Computed values

The (100) face of La2Ni2Au in Cmmm (slab thickness = 7.8 Å) was studied in HSE06 (remark: doubtful: it includes the strain energy of another functional's geometry), where its surface energy equals 1.12 J/m2.

The (11-20) face of CoPt3 in R-3m (slab thickness = 6.8 Å) was studied in SevenNet-0 (machine-learned potential), where its surface energy equals 1.92 J/m2.

Within r2SCAN+rVV10, Cs3RbSc4S8 in R3m is found to have an energy of mixing from CsScS2 and RbScS2 in the R3m structure of 4.036 meV/atom.

The (101) surface of Fe5AlSi4 in P4/mmm (5.4 Å film) was studied in r²SCAN, where its density of states within about 0.2 eV of the Fermi level equals 0.389 states/eV per atom, its spin polarisation near the Fermi level equals -28.98 % and its largest spin moment on one atom equals 2.774 μB.

Within vdW-DF3-opt1, Pd-site Au (Au_Pd) in Ca2PtPdSn4 in Amm2 (site fraction 1/4) (remark: doubtful: it includes the strain energy of another functional's geometry) is found to have a substitution energy of 0.68 eV.

Within HSE12, Mg5Pt20Zn13Sn2 in I4 (pair in the close arrangement) is found to have a density of states within about 0.4 eV of the Fermi level of 0.172 states/eV per atom.

I-site Te (Te_I) in ZrI3 (zirconium(III) iodide) in P6_3/mcm (Te doping level: 16.7%) was studied in LDA (remark: doubtful), where its net spin moment of the cell equals 0.443 μB and its largest spin moment on one atom equals 0.104 μB.

Within HSE06, the (001) surface of RbCuTe3 in C2/c (11.5 Å film) (remark: doubtful) is found to have a theoretical band gap of 0.37 eV.